Calculated properties

We ran DFT-r2SCAN on an O atom (bonded to 2 In, 1 Ga and 1 Zn; 3.63 Å from the defect) at interstitial H (charge +1; as a hydroxyl; nearest metals Zn at 2.5 Å, Ga at 2.5 Å, In at 2.6 Å, In at 3.4 Å and In at 3.4 Å) in amorphous InGaZnO₄ (remark: not checked against measurements; a learned potential made the glass; without the cell's charged background, about 0.2 eV higher per unit of positive charge; with the core hole its sign may differ) and found that its O 1s binding energy shift in the initial-state approximation, relative to the O mean in the pristine film is 0.41 eV and its ΔEB(O 1s, initial state) with respect to the same site in the defect-free cell is 0.03 eV.